Calculations on Sc3Hf2Cu3 [Immm] with r2SCAN meta-GGA yield an average net Bader charge per Sc atom of 1.47 e, an average net Bader charge per Hf atom of 0.04 e and an average net Bader charge per Cu atom of -1.50 e.
Calculations on Cs5OsO6 [C2/m] with r2SCAN meta-GGA yield an average net Bader charge per Cs atom of 0.83 e, an average net Bader charge per Os atom of 2.71 e and an average net Bader charge per O atom of -1.15 e.
Calculations on C13H23BN2 [P21] with r2SCAN+rVV10 yield an average net Bader charge per C atom of 0.09 e, an average net Bader charge per H atom of -0.02 e, an average net Bader charge per B atom of 1.91 e and an average net Bader charge per N atom of -1.34 e.
With r2SCAN+rVV10, we obtain for Al2Se3 [Imm2] an average net Bader charge per Al atom of 2.22 e and an average net Bader charge per Se atom of -1.48 e.
Calculations on Y2Cu5Zn5 [Pmmm] with r2SCAN meta-GGA yield an average net Bader charge per Y atom of 1.68 e, an average net Bader charge per Cu atom of -0.45 e and an average net Bader charge per Zn atom of -0.23 e.
With r2SCAN meta-GGA, we obtain for Ni8Ge2Si [Immm] an average net Bader charge per Ni atom of -0.08 e, an average net Bader charge per Ge atom of 0.14 e and an average net Bader charge per Si atom of 0.40 e.
With r2SCAN+rVV10, we obtain for K2Ca2AsP [P4mm] an average net Bader charge per K atom of 0.75 e, an average net Bader charge per Ca atom of 1.37 e, an average net Bader charge per As atom of -2.11 e and an average net Bader charge per P atom of -2.13 e.
Calculations on ScZr2Pt9 [P4/mmm] with r2SCAN meta-GGA yield an average net Bader charge per Sc atom of 1.73 e, an average net Bader charge per Zr atom of 1.96 e and an average net Bader charge per Pt atom of -0.63 e.
With r2SCAN+rVV10, we obtain for C14H14Cl2N4Zn [P21] an average net Bader charge per Zn atom of 1.21 e, an average net Bader charge per C atom of 0.16 e, an average net Bader charge per N atom of -0.84 e, an average net Bader charge per H atom of 0.09 e and an average net Bader charge per Cl atom of -0.70 e.
Calculations on C10H10Cl4MnN2 [C2/c] with r2SCAN+rVV10 yield an average net Bader charge per N atom of -1.36 e, an average net Bader charge per H atom of 0.23 e, an average net Bader charge per Mn atom of 1.44 e, an average net Bader charge per C atom of 0.20 e and an average net Bader charge per Cl atom of -0.76 e.
With r2SCAN+rVV10, we obtain for Rb2PtI4Cl2 [C2/m] an average net Bader charge per Rb atom of 0.84 e, an average net Bader charge per Pt atom of 0.46 e, an average net Bader charge per I atom of -0.28 e and an average net Bader charge per Cl atom of -0.51 e.
With r2SCAN meta-GGA, we obtain for SrY [P4/nmm] an average net Bader charge per Sr atom of 0.73 e.
With r2SCAN meta-GGA, we obtain for MgNb2Rh2 [P4/mbm] an average net Bader charge per Mg atom of 1.47 e, an average net Bader charge per Nb atom of 0.94 e and an average net Bader charge per Rh atom of -1.64 e.
With r2SCAN meta-GGA, we obtain for V6CoPd [Pm-3] an average net Bader charge per V atom of 0.57 e, an average net Bader charge per Co atom of -1.50 e and an average net Bader charge per Pd atom of -1.90 e.
With r2SCAN+rVV10, we obtain for TaSe2 [C2/m] an average net Bader charge per Ta atom of 1.68 e and an average net Bader charge per Se atom of -0.84 e.
Calculations on Ba2Ag3Ga4Sn [P-4m2] with r2SCAN meta-GGA yield an average net Bader charge per Ba atom of 1.25 e, an average net Bader charge per Ag atom of -0.58 e, an average net Bader charge per Ga atom of -0.12 e and an average net Bader charge per Sn atom of -0.26 e.